- In2Al3P4As (R3m): r²SCAN (remark: without LO-TO splitting) highest zone-center phonon 465 cm-1